Calculated properties

4H-SiC, titanium-nitrogen pair (Ti_Si–N_i), 4H polytype, charge 0, spin 1/2, on the quasi-cubic site of Si, about Cs symmetry, nucleus: Si with 1 N at 1.67 Å and 3 C at 1.85 to 1.86 Å, 1.67 Å from the atom with the most spin / HSE06 (remark: the isotropic part lacks core polarization) / smallest-magnitude principal value of the ²⁹Si hyperfine tensor 21.2 MHz / ²⁹Si principal hyperfine coupling constant (intermediate in magnitude) 21.3 MHz / silicon-29 hyperfine interaction along the principal axis of strongest coupling 22.0 MHz